crystal; symmetry; case; method; mean radial displacement of the defect's first coordination shell (positive outward) [Å]; greatest distance moved by any host atom [Å]
Ga5AlN3P3; P3m1; neutral gallium vacancy (V_Ga) (site 3 of 5), periodic cell with 48 atoms; DFT-PBEsol; 0.100; 0.280
titanium cobalt antimonide; R3m; neutral cobalt on the titanium site (Co_Ti), -2% biaxial strain in the (111) plane of the ordered structure, 24-atom supercell; DFT-PBEsol; -0.012; 0.033
Hf2TiSe6; P-3m1; neutral Se vacancy (site 2 of 3), 36-atom cell; PBE+D3(BJ); 0.255; 0.268
ZrTi3O8; Pm; neutral titanium vacancy (V_Ti) (site 1 of 3), periodic cell with 24 atoms; DFT-PBEsol; -0.156; 1.518
silver tetrafluoroaurate; I4/mcm; neutral fluorine vacancy (V_F), periodic cell with 24 atoms; DFT (r2SCAN); -0.061; 0.185
Zr2PdNiSn2; R3m; neutral Sn-on-Ni antisite, 24-atom cell; DFT-PBEsol; 0.206; 0.245
GeSi4C; P3m1; neutral carbon vacancy (V_C), periodic cell with 24 atoms; DFT-PBEsol; -0.219; 1.319
Cs2PtC2; P-3m1; neutral C vacancy, 30-atom cell; DFT (r2SCAN); -0.210; 0.229
tetragonal thallium indium ditelluride; I4/mcm; neutral indium on the thallium site (In_Tl), periodic cell with 32 atoms; DFT (r2SCAN); -0.014; 0.033
bismuth(III) arsenate; I41/a; neutral bismuth vacancy (V_Bi), periodic cell with 24 atoms; DFT-PBEsol; 0.065; 0.225
Ge2Si; Cm; neutral germanium vacancy (V_Ge) (next to 1 Ge and 3 Si), periodic cell with 30 atoms; DFT-PBE; -0.273; 0.391
Ta3NbO10; Amm2; neutral oxygen vacancy (V_O) (site 5 of 6), periodic cell with 28 atoms; DFT-PBEsol; -0.173; 0.274
cuprite (dicopper oxide); -; neutral oxygen vacancy (V_O), periodic cell with 24 atoms; DFT-PBE; -0.328; 0.328
PbSnSSe; R3m; neutral tin on the sulfur site (Sn_S), periodic cell with 28 atoms; DFT-PBEsol; 0.072; 0.097
Mg4GeSiO8; I-4; neutral magnesium vacancy (V_Mg), periodic cell with 28 atoms; DFT-PBEsol; 0.233; 0.386
defect chalcopyrite zinc aluminum selenide; -; neutral zinc vacancy (V_Zn), periodic cell with 35 atoms; DFT (r2SCAN); -0.081; 0.093
Re3MoO12; Im-3m; neutral rhenium vacancy (V_Re), periodic cell with 32 atoms; DFT (LDA); 0.092; 0.106
Si3Ge3N8; Pm; neutral N vacancy (site 2 of 8), 28-atom cell; DFT (r2SCAN); -0.073; 0.265
HfSnTe3S; Pm; neutral Te vacancy (site 3 of 3), 24-atom cell; r²SCAN+D3(BJ); 0.197; 0.331
Ga5AlSb6; P3m1; neutral antimony vacancy (V_Sb) (site 1 of 6), periodic cell with 36 atoms; DFT-PBE; -0.298; 0.942
dhcp aluminum; -; neutral vacancy (V_Al) (site 2 of 2), periodic cell with 48 atoms; DFT-PBEsol; -0.050; 0.060
SnSiO4; Cmmm; neutral tin on the silicon site (Sn_Si), periodic cell with 24 atoms; DFT-PBE; 0.184; 0.216
LaScTa2O8; Cm; neutral O vacancy (site 6 of 8), 24-atom cell; DFT-PBE; -0.007; 0.241
Hf3P2; Pnma; neutral Hf vacancy (site 1 of 3), 40-atom cell; DFT-PBEsol; -0.005; 0.111
Hf5C2N3; C2/m; neutral C vacancy, 30-atom cell; DFT-PBEsol; 0.091; 0.101
PZT 50/50; P4mm; neutral lead vacancy (V_Pb) (site 2 of 2), periodic cell with 30 atoms; DFT-PBE; 0.064; 0.641
ScGe2SbTe5; P3m1; neutral Sb vacancy, 36-atom cell; rVV10; -0.095; 0.205
ZrNi4Zn; F-43m; neutral zinc on the nickel site (Zn_Ni), periodic cell with 24 atoms; DFT-PBEsol; 0.005; 0.067
CoNiSi2As2; R3m; neutral arsenic vacancy (V_As) (next to 3 Co, 1 Ni and 6 Si), periodic cell with 24 atoms; DFT-PBE; -0.054; 0.180
In3As2Sb; P1; neutral indium vacancy (V_In) (site 5 of 6), periodic cell with 24 atoms; DFT (r2SCAN); -0.159; 0.234
germanium(IV) nitride; I-43d; neutral germanium vacancy (V_Ge), periodic cell with 28 atoms; DFT-PBEsol; 0.013; 0.103
PtPdSi; F-43m; neutral silicon on the platinum site (Si_Pt), periodic cell with 24 atoms; DFT (r2SCAN); 0.033; 0.037